DFT results

HSE06 ΔSCF on r2SCAN+rVV10 geometries run on OH-terminated α-cristobalite SiO2(101) bearing 4.9 single Si–OH groups per square nanometer, Sb atom (in C6H18SbSi2Sn; bonded to 2 Si and Sn) of the adsorbed product of the step O-SnCl* + Sb(SiMe3)3 → O-Sn(Sb(SiMe3)2)* + SiMe3Cl (earlier: SnCl2 binds at O-H and loses Cl as HCl), 0.61 nm⁻² coverage (remark: its lab check passed, but had no case like this; its calibration, in a metal, may not carry over; the product may have lower forms) finished: core-level Sb 3d5/2 binding energy (from the vacuum level of the adsorbate-free surface, calibrated to one measured line) = 532.63 eV